Computed values

According to r²SCAN+rVV10, Rb2NaCaCl5 (rubidium sodium calcium chloride) [Cmcm] has an electron mass parallel to the a-axis of 0.48 m_0, a me* along c of 0.52 m_0 and a b-axis electron effective mass of 0.66 m_0. At the r2SCAN level, Tm4N2S3 [C2/m] shows a b-axis electron effective mass of 0.42 m_0, an electron effective mass me* at 6° from a of 2.2 m_0 and an electron effective mass in a direction tilted 6 degrees from the perpendicular to the ab plane of 6.2 m_0. According to r2SCAN, KAlO2 [Pbca] has an electron mass parallel to the a-axis of 0.44 m_0, a b-axis electron effective mass of 0.44 m_0 and a me* along c of 0.45 m_0. At the r2SCAN level, CsPaMoO6 (cesium protactinium molybdenum oxide) [Imma] shows an electron mass parallel to the a-axis of 0.71 m_0, a me* along c of 1.3 m_0 and a b-axis electron effective mass of 2.4 m_0. According to r2SCAN, CaCuSF [P4/nmm] has an electron effective mass in the ab plane of 0.35 m_0 and a me* along c of 0.55 m_0. At the r²SCAN+U+rVV10 level, NaTl3Fe2Cl8 (sodium thallium iron chloride) [C2] shows a b-axis electron effective mass of 42 m_0. At the r²SCAN+rVV10 level, C16H15N3O2 [Cc] shows a b-axis electron effective mass of 1.4 m_0, a me* along c of 1.6 m_0 and an electron effective mass m* parallel to the reciprocal axis a* of 27 m_0. At the r2SCAN level, Tm3AuO6 (thulium gold oxide) [P-1] shows an electron effective mass me* (9° off the b-axis) of 1.1 m_0, an effective electron mass at 23° to the [101] direction of 3.2 m_0 and an effective electron mass at 17° to the [10−1] direction of 6.7 m_0.